## formation of TiCl$_{3}$* and CH$_{4}$* from Ti(CH$_{3}$)Cl$_{3}$* and H* on the Si-terminated (021) surface of C49-TiSi$_{2}$ (lattice constants a < c < b)
harmonic transition-state theory on optB88-vdW//rev-vdW-DF2 results
remark: the same calculation in rev-vdW-DF2 missed its lab check on barriers; the surface itself rearranges; DFT didn't follow the whole path
base-10 logarithm of the per-site reverse rate constant in s⁻¹ at 300 °C and unit coverages: -4.5

## NiSi (Pnma, no. 62), interstitial W (W$_\text{i}$) diffusion, axes b < a < c
r²SCAN results
Bader charge of W in the lowest-energy configuration: 0.15 e
μ(W) in the lowest-energy state: 0.0 μB
relaxation volume Ω$_{rel}$ of the lowest-energy state: 20.7 Å³
d$_{min}$(W-Si) in the lowest-energy configuration: 2.39 Å
d$_{min}$(W-Ni) in the lowest-energy configuration: 2.73 Å